Simulation summary

r²SCAN+rVV10 run on Pca21-phase HfO2 with Mo on 6.25% and vacancies on 3.12% of the cation sites, the vacancies compensating the dopant charge, stress-free, Hf29Mo2O64 SQS supercell, one configuration finished: ρ = 10.074 g/cm^3, effective polar vibrational mode frequency = 299 cm⁻¹
r²SCAN+rVV10 run on polar orthorhombic (Pca21) ZrO2 with In on 6.25% of the cation sites and Ta on 6.25% of the cation sites, stress-free, Zr28In2Ta2O64 SQS supercell, one configuration finished: ρ = 6.402 g/cm^3, effective polar vibrational mode frequency = 304 cm⁻¹
r²SCAN+rVV10 run on wurtzite-structure AlN containing 8.33 at.% gallium and 8.33 at.% yttrium relative to total cations, stress-free, Al40Ga4Y4N48 SQS supercell, one configuration finished: ρ = 3.760 g/cm^3, effective polar phonon frequency for E ⊥ c = 625 cm⁻¹, effective frequency of polar phonons polarised along c = 569 cm⁻¹
DFT-PBEsol run on orthorhombic IrSi (Pnma), Ir lattice sites left vacant at random, 3.0 defects per 100 lattice sites, i.e. 6% of the Ir sublattice finished: mass density = 12.5 g/cm^3, volume change relative to the perfect crystal with the same number of lattice sites (uncertainty at least 0.5 percentage points) = -1.1 %
r²SCAN+rVV10 run on monoclinic (P21/c) HfO2 with Ti on 37.5% of the cation sites, stress-free, one quasi-random Hf20Ti12O64 cell finished: ρ = 8.277 g/cm^3, effective polar vibrational mode frequency = 330 cm⁻¹
r²SCAN+rVV10 run on tetragonal (P42/nmc) Hf0.5Zr0.5O2 with La on 6.25% of the cation sites, compensating vacancies on 1.56% of the O sites and uncompensated vacancies on 1.56% of the O sites, stress-free, one quasi-random Hf15Zr15La2O62 cell (remark: the tetragonal cell is distorted, and is tetragonal only on average) finished: ρ = 8.129 g/cm^3
rev-vdW-DF2 run on solid In(C5H10NOS)(Et)2 (C5H10NOS has SMILES CCN(CC)C(=O)[S-]), molecules joined by long bonds, space group P21/c, 4 formula units per primitive cell finished: mass density = 1.714 g/cm^3, unique-axis cell parameter = 7.853 angstrom, lowest zone-center optical phonon frequency = 26 cm⁻¹
r²SCAN+rVV10 run on tetragonal (P42/nmc) HfO2:In with In at a cation-site fraction of 18.8% and compensating V_O at an O-site fraction of 4.69%, stress-free, Hf26In6O61 SQS supercell, one configuration (remark: the tetragonal cell is distorted, and is tetragonal only on average) finished: ρ = 9.890 g/cm^3, effective polar vibrational mode frequency = 277 cm⁻¹
r²SCAN+rVV10 run on HfO2 with the monoclinic P21/c structure, Cr acceptors on 12.5% of the cation sublattice, O-site vacancies (3.12%) providing charge compensation, stress-free, Hf28Cr4O62 SQS supercell, one configuration finished: ρ = 9.491 g/cm^3, effective polar vibrational mode frequency = 353 cm⁻¹
rev-vdW-DF2 run on solid Ru(C11H18)(cod) (C11H18 has SMILES C=C(CC(C)=C([CH2-])C)[C-](C)C), molecular solid, P21/c, 4 f.u. per primitive cell finished: mass density = 1.528 g/cm^3, unique-axis cell parameter = 11.528 angstrom
r²SCAN+rVV10 run on Sc-substituted wurtzite AlN (50% cation-site substitution), (0001) film, εxx = εyy = -1%, single SQS cell (Al24Sc24N48) finished: ρ = 3.468 g/cm^3, effective polar phonon frequency for E ⊥ c = 598 cm⁻¹, effective frequency of polar phonons polarised along c = 434 cm⁻¹
rev-vdW-DF2 run on solid Ti(C11H13N3)(NMe2)2 (C11H13N3 has SMILES CN(Cc1ccc[n-]1)Cc1ccc[n-]1), molecular crystal, space group P212121, 4 formula units per primitive cell finished: mass density = 1.268 g/cm^3, minimum cell length = 9.758 angstrom, second-longest unit-cell edge = 11.540 angstrom, largest lattice constant = 15.039 angstrom
r²SCAN+rVV10 run on HfO2:Ga,P (9.38 and 9.38 cat%, respectively) in the monoclinic P21/c phase, stress-free, Hf26Ga3P3O64 SQS supercell, one configuration finished: ρ = 9.044 g/cm^3, effective polar vibrational mode frequency = 341 cm⁻¹
r²SCAN+rVV10 run on tetragonal ZrO2 (P42/nmc) whose cation sites are 6.25% Al and 6.25% Y and whose O sites are 3.12% vacant for charge compensation, stress-free, Zr28Al2Y2O62 SQS supercell, one configuration finished: ρ = 5.886 g/cm^3, effective polar vibrational mode frequency = 254 cm⁻¹
r²SCAN+rVV10 run on ZrO2:Si (6.25 cat%) in the monoclinic P21/c phase, coherent with the (111) plane of the polar phase at +1% biaxial strain, in its own most stable orientation, one SQS supercell (Zr30Si2O64) (remark: the monoclinic phase is strongly distorted) finished: ρ = 5.513 g/cm^3, effective polar vibrational mode frequency = 263 cm⁻¹
rev-vdW-DF2 run on solid C11H23PSi (SMILES C[Si](C)(C)P1C2CCCC1CCC2), molecular solid, P21/c, 4 f.u. per primitive cell finished: mass density = 1.200 g/cm^3, unique-axis cell parameter = 9.382 angstrom
r²SCAN+rVV10 run on monoclinic P21/c Hf0.75Zr0.25O2 with uncompensated V_O on 1.56% of the O sites, stress-free, Hf24Zr8O63 SQS supercell, one configuration finished: ρ = 9.092 g/cm^3, effective polar vibrational mode frequency = 350 cm⁻¹
r²SCAN+rVV10 run on Ca-substituted wurtzite ZnO (16.7% cation-site substitution), stress-free, Zn40Ca8O48 SQS supercell, one configuration finished: ρ = 5.154 g/cm^3, effective polar phonon frequency for E ⊥ c = 401 cm⁻¹, effective frequency of polar phonons polarised along c = 353 cm⁻¹
r²SCAN+rVV10 run on Hf0.5Zr0.5O2 in the monoclinic P21/c structure, Si content 3.12% of cation sites, uncompensated oxygen-vacancy content 1.56% of oxygen sites, stress-free, Zr16Hf15SiO63 SQS supercell, one configuration finished: ρ = 7.800 g/cm^3, effective polar vibrational mode frequency = 353 cm⁻¹
r²SCAN+rVV10 run on monoclinic (P21/c) HfO2 with Sc on 12.5% of the cation sites and compensating vacancies on 3.12% of the O sites, clamped to the polar phase's (001) plane at -2% biaxial strain, in its own lowest orientation, one quasi-random Hf28Sc4O62 cell finished: ρ = 9.627 g/cm^3, effective polar vibrational mode frequency = 367 cm⁻¹
DFT-PBEsol run on cubic HfN (Fm-3m), O randomly substituted for N, 2.9 defects per 100 lattice sites, i.e. 6% of the N sublattice finished: mass density = 14.1 g/cm^3, volume change relative to the perfect crystal with the same number of lattice sites (uncertainty at least 0.5 percentage points) = 0.0 %
r²SCAN+rVV10 run on monoclinic (P21/c) HfO2 with La on 6.25% of the cation sites, compensating vacancies on 1.56% of the O sites and uncompensated vacancies on 3.12% of the O sites, stress-free, one quasi-random Hf30La2O61 cell finished: ρ = 9.938 g/cm^3, effective polar vibrational mode frequency = 334 cm⁻¹
r²SCAN+rVV10 run on wurtzite-structure GaN containing 2.08 at.% lithium and 4.17 at.% silicon relative to total cations, stress-free, Ga45Si2LiN48 SQS supercell, one configuration finished: ρ = 5.981 g/cm^3, effective polar phonon frequency for E ⊥ c = 557 cm⁻¹, effective frequency of polar phonons polarised along c = 533 cm⁻¹
DFT-PBEsol run on trigonal Ta2N (P-3m1), Al randomly substituted for Ta, 3.0 defects per 100 lattice sites, i.e. 5% of the Ta sublattice finished: mass density = 15.3 g/cm^3, volume change relative to the perfect crystal with the same number of lattice sites (uncertainty at least 0.5 percentage points) = -0.8 %
r²SCAN+rVV10 run on tetragonal (P42/nmc) Hf0.5Zr0.5O2 with Y on 12.5% of the cation sites and compensating vacancies on 3.12% of the O sites, clamped to the polar phase's (111) plane at +2% biaxial strain, in its own lowest orientation, one quasi-random Hf14Zr14Y4O62 cell (remark: the tetragonal cell is distorted, and is tetragonal only on average) finished: ρ = 7.738 g/cm^3, effective polar vibrational mode frequency = 254 cm⁻¹
r²SCAN+rVV10 run on wurtzite-structure AlN containing 8.33 at.% zinc and 8.33 at.% zirconium relative to total cations, stress-free, Al40Zn4Zr4N48 SQS supercell, one configuration finished: ρ = 3.785 g/cm^3, effective polar phonon frequency for E ⊥ c = 628 cm⁻¹, effective frequency of polar phonons polarised along c = 529 cm⁻¹
r²SCAN+rVV10 run on ZrO2 with the monoclinic P21/c structure, Al acceptors on 6.25% of the cation sublattice, O-site vacancies (1.56%) providing charge compensation, coherent with the (001) plane of the polar phase at +3% biaxial strain, in its own most stable orientation, one SQS supercell (Zr30Al2O63) finished: ρ = 5.571 g/cm^3, effective polar vibrational mode frequency = 343 cm⁻¹
DFT-PBEsol run on VSi2 (P6222), randomly placed Si atoms on V sites, 3.2 per 100 lattice sites, or 10% of the V sites finished: mass density = 4.62 g/cm^3, volume change relative to the perfect crystal with the same number of lattice sites (uncertainty at least 0.5 percentage points) = 0.9 %
r²SCAN+rVV10 run on Pca2₁ Hf0.5Zr0.5O2 with 3.12% Ba on cation sites, compensated by vacancies on 1.56% of O sites, (001) film, εxx = εyy = -1%, single SQS cell (Zr16Hf15BaO63) finished: ρ = 8.214 g/cm^3, effective polar vibrational mode frequency = 312 cm⁻¹
r²SCAN+rVV10 run on Pca2₁ HfO2 with 6.25% Er on cation sites, compensated by vacancies on 1.56% of O sites, (001) film, εxx = εyy = 0%, single SQS cell (Hf30Er2O63) finished: ρ = 10.389 g/cm^3, effective polar vibrational mode frequency = 306 cm⁻¹
r²SCAN+rVV10 run on wurtzite-structure AlN containing 16.7 at.% calcium and 16.7 at.% titanium relative to total cations, (0001) film, εxx = εyy = -2%, single SQS cell (Al32Ca8Ti8N48) finished: ρ = 3.398 g/cm^3, effective polar phonon frequency for E ⊥ c = 598 cm⁻¹, effective frequency of polar phonons polarised along c = 518 cm⁻¹
r²SCAN+rVV10 run on polar o-HfO2 co-doped with cation-site Ta (3.12%) and anion-site N (1.56%), stress-free, Hf31TaO63N SQS supercell, one configuration finished: ρ = 10.576 g/cm^3, effective polar vibrational mode frequency = 312 cm⁻¹